First-principles data

compound  case  theory  remark  result
thermal ALD of CoSi2 on Si-terminated CoSi2(111) from Co2(CO)8, then Si2Cl6, then H2  doses: 10 Pa for 2 s then 100 Pa for 10 s then 100 Pa for 10 s, with 5 s purges  a mean-field microkinetic model on optB88-vdW//rev-vdW-DF2 (worse than guessing on published processes)  this model missed its lab check; growth from the precursor alone may be false; the model has no sink for the precursor's carbon, so any that stays limits growth; no growth of CoSi2, with solid SiC favoured; that may be false, as this functional puts deposition too far uphill  net Co growth per cycle (100 °C) 0.00 atoms/nm²; net Si growth per cycle (100 °C) 0.00 atoms/nm²
thermal ALD of CoSi on Co/Si-terminated CoSi(100) using CoCl$_2$(tmeda) followed by SiH$_3$Cl  doses: 10 Pa for 2 s then 100 Pa for 10 s, with 5 s purges, tmeda: tetramethylethylenediamine  a mean-field microkinetic model on rev-vdW-DF2 (worse than guessing on published processes)  this model missed its lab check; growth from the precursor alone may be false; the precursor already loosens a ligand as it lands; the model has no sink for the precursor's carbon, so any that stays limits growth; some by-products' volatility is assumed; self-limited growth, off the film's composition, with solid C favoured  net Co growth per cycle (200 °C) 9.0 atoms/nm²; net Si growth per cycle (200 °C) 18 atoms/nm²